Simulation summary

crystal & system & functional & remark & result \\
\hline
isolated slab with 6 metal-atom layers built from bulk ferroelectric Pca21 HfO$_{2}$ in the (111) orientation & c as the polar axis, (1×2) cell, adsorbates: 2 OH⁻ (positive face) and 2 H⁺ (negative face), defects per 90 Å² cell: 2 La_Hf and 1 V_O, dopant site: outermost cation layer at the positive polar face & r²SCAN on r²SCAN+rVV10 geometries & not checked against measurements & La dopant formation energy with hexagonal La$_{2}$O$_{3}$ as source and monoclinic HfO$_{2}$ as sink -1.576 eV per La \\
a free-standing (111) film of 6 cation layers cut from monoclinic (P21/c) Hf0.5Zr0.5O2 & Hf and Zr in alternate planes, bare, doped with 1 La for Hf and 1 interstitial H per 49 Å² cell, dopants in the middle layers & one-shot HSE06 on r²SCAN+rVV10 orbitals and geometries & not checked against measurements & solution energy E$_{sol}$ referenced to h-La$_{2}$O$_{3}$, H$_{2}$O and m-HfO$_{2}$ 0.986 eV per La \\
isolated slab with 6 metal-atom layers built from bulk ferroelectric Pca21 ZrO$_{2}$ in the (010) orientation & polar axis along c, 2×1 supercell, clean surfaces, 2 La substituting for Zr in the second cation layer, 1 O vacancy, both per 54 Å² supercell & LDA on r²SCAN+rVV10 geometries & not checked against measurements & La dopant formation energy with hexagonal La$_{2}$O$_{3}$ as source and monoclinic ZrO$_{2}$ as sink -0.187 eV per La; Δ(E$_{vac}$,near − E$_{vac}$,far) on doping (faces near to and far from the dopants) -0.61 eV \\